Computed values

When the dissociation of adsorbed H2O into adsorbed OH and H on Ru(0001) with 1.9 preadsorbed Cp ligands per nm² (slab area 1.59 × 10⁻¹⁴ cm² per cell) is calculated with RPBE//rev-vdW-DF2, the activation energy from the adsorbed reactant is 0.72 eV and the reverse barrier height, Eb,rev, from products at infinite separation on the surface is 1.06 eV. We ran r²SCAN+rVV10//rev-vdW-DF2 on the reaction BH3* → BH2* + H* on Mo(321) precovered with 7.2 Br per nm² (1.11 nm² cell) (remark: the same calculation in rev-vdW-DF2 missed its lab check on clean surfaces' barriers) and found that its activation energy from the adsorbed reactant is 0.05 eV, its reverse barrier height, Eb,rev, from products at infinite separation on the surface is 0.64 eV and its transition-state destabilization relative to the clean surface, both energies referenced to the gas (positive = less stable) is 0.49 eV. When breakdown of CCCH2CH2CH(O)CO already adsorbed on iridium (100) into CCCH2CH2CHO* and CO* is calculated with RPBE//rev-vdW-DF2, the activation energy from the adsorbed reactant is 0.53 eV. When the reaction RhF6* → RhF5* + F* on Rh(111) precovered with 9.9 H per nm² (1.01 nm² cell) is calculated with RPBE//rev-vdW-DF2, the activation energy from the adsorbed reactant is 0.69 eV. We ran RPBE//rev-vdW-DF2 on the reaction Hf(CH3O)(MeCp)2(NH3)* → Hf(CH3O)(MeCp)2(NH2)* + H* on Hf/N-terminated HfN(100) and found that its activation energy from the adsorbed reactant is 0.50 eV. We ran optB88-vdW//rev-vdW-DF2 on the reaction Ni(Me-amd)2* → Ni(Me-amd)* + Me-amd* on Al/Ni-terminated NiAl(110) precovered with 11.0 H per nm² (1.64 nm² cell, Me-amd: N,N'-dimethylacetamidinate) (remark: the same calculation in rev-vdW-DF2 missed its lab check on clean surfaces' barriers; the barrier may be far too high, as the path may not begin at the reactant's lowest pose) and found that its activation energy from the adsorbed reactant is 1.32 eV and its ETS − E(gas-phase reactant) is -2.26 eV. When SiFCH3* dissociation to SiCH3* and F* on Mo/Si-terminated t-MoSi2(110) is calculated with r²SCAN+rVV10//rev-vdW-DF2 (remark: the same calculation in rev-vdW-DF2 missed its lab check), the activation energy from the adsorbed reactant is 0.45 eV. We ran RPBE//rev-vdW-DF2 on the reaction Al(acac)Cl* → AlCl* + acac* on Al/Cu-terminated η2-CuAl(001) (axes b < c < a) (acac: acetylacetonate) and found that its activation energy from the adsorbed reactant is 1.23 eV. We ran optB88-vdW//rev-vdW-DF2 on CH2NC* dissociation to CH2* + CN* on Mo5Si3(110)-Si (remark: the same calculation in rev-vdW-DF2 missed its lab check) and found that its activation energy from the adsorbed reactant is 1.15 eV. When the reaction Ti(N(CH3)2)3(Cp)* → Ti(N(CH3)2)2(Cp)* + N(CH3)2* on Si-terminated C54-TiSi2(111) precovered with 4.4 I per nm² (slab area 1.82 × 10⁻¹⁴ cm² per cell) is calculated with rev-vdW-DF2 (remark: this method missed its lab check on clean surfaces' barriers; the layer rearranges into a higher form than its reference, and a lower one may exist), the activation energy from the adsorbed reactant is 0.94 eV and the ETS − E(gas-phase reactant) is 0.36 eV. We ran RPBE//rev-vdW-DF2 on SiH4* → SiH3* + H* on the Si-terminated CoSi2(111) surface with 1.8 PF3/nm² preadsorbed (slab area 1.12 × 10⁻¹⁴ cm² per cell) (remark: the reactant is unbound in this method, so this means little) and found that its activation energy from the adsorbed reactant is 0.65 eV. When TaF5* → TaF4* + F* on the Al-terminated Al3Ta(110) surface with 3.6 CH3CH(CH2)CH3/nm² preadsorbed (slab area 1.4 × 10⁻¹⁴ cm² per cell) is calculated with RPBE//rev-vdW-DF2 (remark: the layer rearranges into a higher form than its reference, and a lower one may exist; an adsorbed state may be short-lived; the reactant is unbound in this method, so this means little), the activation energy from the adsorbed reactant is 0.11 eV.